Simulation summary

compound	space group	system	method	remark	result
bare Si(100) in the p(2×2) buckled-dimer reconstruction	-	O atom (in CO; bonded to C) of reacted Mo(CO)6 (split into C5MoO5 (on Si) and CO (on Si)), at a coverage of 0.85/nm²	r²SCAN ΔSCF on r²SCAN+rVV10 geometries	not checked against measurements; other products may be lower	initial-state part of the O 1s shift (relative to O bonded to C in gaseous hexacarbonylmolybdenum) 1.30 eV
bare h-La2O3(0001)	-	surface O atom (bonded to H and 3 La; donating an H bond to O; 0.4 Å above the adsorbate-free surface's top heavy atom) beside reacted MeOH (split into CH3O (on La) and H (on La and O)), at a coverage of 0.83/nm²	r²SCAN ΔSCF on r²SCAN+rVV10 geometries	its lab check passed, but had no case like this; the substrate's O line converged slowly; other products may be lower	initial-state part of BE(O 1s) − BE(substrate O 1s) 1.06 eV
bare a-InGaZnO4	-	O atom (in HO2; bonded to H and O, and to Zn of the surface) of reacted H2O2 (split into HO2 (on Zn) and H (on O)), at a coverage of 0.86/nm²	r²SCAN ΔSCF on r²SCAN+rVV10 geometries	not checked against measurements; one small patch, and a learned potential made the glass; other products may be lower	initial-state part of the O 1s shift (relative to O bonded to H and O in gaseous H2O2) 1.64 eV
Si0.5Ge0.5(100)-(2×1), with one H on each dimer atom	-	O atom (bonded to 2 O) of intact adsorbed O3, coverage 0.82 per nm²	r²SCAN ΔSCF on r²SCAN+rVV10 geometries	not checked against measurements; one random arrangement of the alloy; at best metastable, as a reacted form is lower; a bond of the surface opens	initial-state part of the O 1s shift (relative to O bonded to 2 O in gaseous O3) -4.92 eV
SiO2-covered Si(001) (model #2)	-	O atom (bonded to 2 Si at 1.62 to 1.64 Å with an angle of 145°; 3.4 Å from the defect's centre; 1.4 Å into the amorphous SiO2 from the interface) at a Si dangling bond (backed by three Si, a model of the Pb1 centre) (charge 0; spin moment 1 μB; 1.1 Å into the Si from the interface) in a stack	PBEsol ΔSCF on HSE06 geometries	atoms' shifts narrowly missed their lab check; one small model of the interface	O 1s core-level shift in the initial-state approximation, with respect to the same atom in the absence of the defect -0.03 eV; final-state component of the O 1s CLS vs. the same atom in the defect-free cell -0.02 eV
pristine α-Al2O3(0001)	-	O atom (bonded to C, and to Al of the surface) of intact adsorbed acetic acid, at a coverage of 0.73/nm²	r²SCAN ΔSCF on r²SCAN+rVV10 geometries	at best metastable, as a reacted form is lower	initial-state part of BE(O 1s) − BE(substrate O 1s) 3.20 eV
amorphous Al2O3 on amorphous SiO2	-	O atom (bonded to 2 Si at 1.61 to 1.62 Å with an angle of 150°; 2.3 Å from the defect's centre; 6.5 Å into the amorphous SiO2 from the interface) at an O vacancy (charge +1; spin moment 1 μB; 5.9 Å into the amorphous SiO2 from the interface) in a stack	PBEsol ΔSCF on HSE06 geometries	atoms' shifts narrowly missed their lab check; one small model of the interface; includes this model's interface dipole	initial-state O 1s CLS vs. the mean line of the defect-free a-Al2O3 interior 0.96 eV; final-state term in ΔEB(O 1s), taking the interior mean of the defect-free amorphous Al2O3 as zero 0.43 eV
α-cristobalite SiO2(101) with 2.4 OSiMe3 and 2.4 OH per nm²	-	O atom (bonded to O and Si of the surface; accepting an H bond from O) of adsorbed atomic O, coverage 0.61 per nm²	r²SCAN ΔSCF on r²SCAN+rVV10 geometries	not checked against measurements; one of several forms of this termination; at best metastable, as a reacted form is lower; a bond of the surface opens	initial-state O 1s chemical shift referenced to O bonded to 2 H atoms in the free H2O molecule 1.63 eV
bare Ge(100) in the p(2×2) buckled-dimer reconstruction	-	O atom (bonded to C, and to Ge of the surface) of intact adsorbed acetic acid, at a coverage of 0.78/nm²	r²SCAN ΔSCF on r²SCAN+rVV10 geometries	not checked against measurements	initial-state term of ΔEB(O 1s) relative to O attached to C in AcOH gas 2.47 eV
AlN(10-10) (clean surface)	-	O atom (in CHO2; bonded to C, and to Al of the surface; one of 2 alike) of reacted HCOOH (split into CHO2 (on Al) and H (on N)), at a coverage of 1.08/nm²	r²SCAN ΔSCF on r²SCAN+rVV10 geometries	not checked against measurements; other products may be lower	initial-state term of ΔEB(O 1s) relative to O attached to C in HCOOH gas 1.14 eV
La-doped HfO2/SiO2 dielectric stack on the (001) surface of silicon	-	O atom (bonded to 2 Si at 1.63 to 1.67 Å with an angle of 135°; 3.5 Å from the defect's centre; 0.9 Å into the amorphous SiO2 from the Si/SiO2 interface at the channel's lower face) at a Si dangling bond (backed by three Si) (charge 0; spin moment 1 μB; 0.7 Å into the Si from the Si/SiO2 interface at the channel's lower face) in a stack	PBEsol ΔSCF on HSE06 geometries	atoms' shifts narrowly missed their lab check; one small model of the interface	initial-state part of the O 1s shift (relative to the mean line inside the amorphous SiO2 on the channel's upper face without the defect) -0.08 eV; final-state (screening) part of the O 1s shift (relative to the mean line inside the amorphous SiO2 on the channel's upper face without the defect) -0.79 eV
SiO2 on the {0001} faces of 4H-SiC (structural model 4)	-	O atom (bonded to 2 Si at 1.64 Å with an angle of 131°; 3.1 Å from the defect's centre; 0.9 Å into the amorphous SiO2 from the interface at the Si face (0001) of 4H-SiC) at a regular C-C bond with added H (charge 0; spin moment 1 μB; 1.0 Å into the 4H-SiC from the interface at the Si face (0001) of 4H-SiC) in a stack	PBEsol ΔSCF on HSE06 geometries	atoms' shifts narrowly missed their lab check; one small model of the interface; the passivant doesn't stay bonded at the defect; the named bond stays whole, and another breaks	initial-state O 1s CLS vs. the mean line of the defect-free a-SiO2 interior -0.20 eV; final-state term in ΔEB(O 1s), taking the interior mean of the defect-free amorphous SiO2 as zero -0.64 eV
hydroxylated (-111) face of monoclinic-phase ZrO2 bearing 4.5 bridging OH groups per square nanometer	-	surface O atom (bonded to O and 3 Zr; 1.1 Å below the adsorbate-free surface's top heavy atom) beside reacted F2 (split into 2 × F (on Zr)), at a coverage of 0.75/nm²	r²SCAN ΔSCF on r²SCAN+rVV10 geometries	its lab check passed, but had no case like this; other products may be lower	initial-state part of BE(O 1s) − BE(substrate O 1s) 2.37 eV
clean (0001) surface of cobalt	-	O atom (bonded to H and C, and to Co of the surface) of intact adsorbed iPrOH, at a coverage of 1.19/nm²	r²SCAN ΔSCF on r²SCAN+rVV10 geometries	not checked against measurements	initial-state part of the O 1s shift (relative to O bonded to H and C in gaseous iPrOH, after adding the adsorbate-free surface's work function) 2.28 eV
amorphous Al2O3 on amorphous InGaZn4O7	-	O atom (bonded to 1 H at 0.97 Å, 1 Al at 1.80 Å and 1 Zn at 2.01 Å; bonded to the added H; 0.1 Å into the amorphous InGaZn4O7 from the interface) at C on O's site with added H (charge 0; spin moment 1 μB; 1.4 Å into the amorphous InGaZn4O7 from the interface) in a stack	PBEsol ΔSCF on HSE06 geometries	atoms' shifts narrowly missed their lab check; one small model of the interface; includes a wider rearrangement of the stack; a lower structure may be missing	initial-state O 1s CLS vs. the mean line of the defect-free a-InGaZn4O7 interior 0.98 eV; final-state term in ΔEB(O 1s), taking the interior mean of the defect-free amorphous InGaZn4O7 as zero 1.17 eV
wurtzite ZnO	P63mc	vanadium (V, which isn't a vacancy) on Zn's site, charge +3, atom: O with 1 V at 1.74 Å and 3 Zn at 2.19 Å, 1.7 Å from the defect	r²SCAN ΔSCF	such values missed their lab check	initial-state O 1s binding-energy shift with respect to the pristine crystal 2.85 eV
monoclinic HfO2(001) slab supported on non-crystalline SiO2	-	O atom (bonded to 4 Hf at 2.10 to 2.45 Å; 2.4 Å from the defect's centre; 2.5 Å into the monoclinic HfO2 from the interface) at an O vacancy (charge +1; spin moment 1 μB; 1.5 Å into the monoclinic HfO2 from the interface) in a stack	PBEsol ΔSCF on HSE06 geometries	atoms' shifts narrowly missed their lab check; one small model of the interface	O 1s core-level shift in the initial-state approximation, with respect to the same atom in the absence of the defect 0.60 eV; final-state component of the O 1s CLS vs. the same atom in the defect-free cell -0.14 eV
hydroxylated monoclinic HfO2(-111), with 2.3 terminal OH and 2.3 bridging OH per nm²	-	O atom (in C6H18HfN3O3; bonded to 2 O) of the adsorbed product of the step O-Hf(NMe2)3* + O3 → O-Hf(NMe2)2(NMeCH2-OOOH)* (earlier: Hf(NMe2)4 binds at O-H and loses NMe2 as HNMe2), coverage 0.76 per nm²	r²SCAN ΔSCF on r²SCAN+rVV10 geometries	its lab check passed, but had no case like this; the product may have lower forms	initial-state part of BE(O 1s) − BE(substrate O 1s) 3.96 eV
Y2O3(111) (bixbyite, hydroxylated, bridging OH: 3.1 nm⁻²)	-	O atom (in ClMoO2; bonded to Mo, and to Y of the surface; one of 2 alike) of the adsorbed product of the step O-H* + MoO2Cl2 → O-MoO2Cl* + HCl, at a coverage of 0.52/nm²	r²SCAN ΔSCF on r²SCAN+rVV10 geometries	not checked against measurements; the product may have lower forms	initial-state term of ΔEB(O 1s) relative to O attached to Mo in MoO2Cl2 gas -1.42 eV
amorphous Si3N4 with 4.3 NH2 and 4.3 NH per nm²	-	O atom (in O2; bonded to O, and to N of the surface) of reacted O2 (split into O (on N) and O (on Si)), coverage 0.86 per nm²	r²SCAN ΔSCF on r²SCAN+rVV10 geometries	not checked against measurements; one small patch, and a learned potential made the glass; the surface is metastable, as it has a lower form; other products may be lower	initial-state O 1s chemical shift referenced to O bonded to 2 H atoms in the free H2O molecule 1.42 eV
MgO(100) (clean surface)	-	O atom (bonded to H and O, and to Mg of the surface; donating an H bond to O; one of 2 alike) of intact adsorbed H2O2, at a coverage of 0.71/nm²	r²SCAN ΔSCF on r²SCAN+rVV10 geometries	-	initial-state part of BE(O 1s) − BE(substrate O 1s) 3.24 eV
4H-SiC(0001), with one H on each top Si atom	-	O atom (in HO2; bonded to H and O) of reacted O3 (split into OH (with H from the slab, on Si) and HO2 (with H from the slab, on Si)), coverage 1.02 per nm²	r²SCAN ΔSCF on r²SCAN+rVV10 geometries	not checked against measurements; other products may be lower	initial-state O 1s CLS vs O bonded to O in O3(g) -0.76 eV
GaAs(110) (clean surface)	-	O atom (in O2; bonded to O, and to As of the surface) of reacted O3 (split into O2 (on As and Ga) and O (on Ga)), at a coverage of 0.74/nm²	r²SCAN ΔSCF on r²SCAN+rVV10 geometries	not checked against measurements; other products may be lower	initial-state O 1s CLS vs O bonded to O in O3(g) -1.06 eV
a-ZrO2-coated a-Al2O3	-	O atom (bonded to 1 Al at 1.82 Å and 2 Zr at 2.05 to 2.18 Å; 1.7 Å from the defect's centre; 1.3 Å into the amorphous ZrO2 from the interface) at an O vacancy (charge +1; spin moment 1 μB; 1.7 Å into the amorphous ZrO2 from the interface) in a stack	PBEsol ΔSCF on HSE06 geometries	atoms' shifts narrowly missed their lab check; one small model of the interface; includes a wider rearrangement of the stack; the carrier is trapped on other atoms nearby	O 1s core-level shift in the initial-state approximation, with respect to the same atom in the absence of the defect -0.05 eV; final-state component of the O 1s CLS vs. the same atom in the defect-free cell -0.15 eV